Simulation summary

We ran PBE on the (0001) surface of TaGe2 in P6222 (11.2 Å film) and found that its electron work function is 4.3 eV.

When the (110) surface of MgCdTe2 in I-42d (9.1 Å film) is calculated with PBEsol, the calculated energy band gap is 2.0 eV.